Compound & Symmetry & Functional & Remark & Alloy formation enthalpy from the R$\bar{3}$m parent compounds V$_{4}$W$_{3}$ and Nb$_{4}$W$_{3}$ [meV atom⁻¹] \\
\hline
Nb$_{3}$VW$_{3}$ & Cm & r²SCAN & doubtful: it includes the strain energy of another functional's geometry & 24.22 \\